First-principles data

| Compound | Symmetry | System | Method | Remark | Result |
|---|---|---|---|---|---|
| Ca<sub>3</sub>In<sub>4</sub>O<sub>8</sub> (calcium indium oxide) | I4/mmm | - | r2SCAN meta-GGA | - | minimum plasma energy over polarizations 3.70 eV; intermediate principal plasma energy normalized to the largest 0.92; fraction of incident solar radiation absorbed by a flat surface 44 %; daylight transmittance at a film thickness of 10 nm 98 %; plasmonic figure of merit −ε′/ε″ at 633 nm 1.35; reflectance at 633 nm 52 % |
| intermetallic YAu<sub>2</sub> | I4/mmm | - | r2SCAN, from the Fermi surface | - | direction-averaged plasma frequency 4.93 eV |
| Sr2CaTi3Pd6Sb6 | Fdd2 | - | r2SCAN meta-GGA | - | cell volume per atom 22.5 Å^3/atom |
| LiAlSi (lithium aluminum silicide) | F-43m | (331) surface plane | r2SCAN meta-GGA | perhaps lowered by a distortion | surface energy per unit area 0.44 J/m^2 |
| Hf<sub>2</sub>AlN MAX phase | - | - | r2SCAN meta-GGA | - | E<sub>form</sub> -1.19 eV atom⁻¹ |
| CaOs<sub>2</sub>O<sub>6</sub> (calcium osmium oxide) | P-31m | - | r2SCAN meta-GGA | - | net magnetization 0.00 μB per atom |
| KNaP6 | P1 | - | r2SCAN meta-GGA | - | computed bandgap 1.94 eV |
| Hg<sub>2</sub>SnSe<sub>4</sub> (mercury tin selenide) | I-4 | (101) surface plane | r2SCAN+rVV10 | may be polar | surface energy per unit area 0.48 J/m^2 |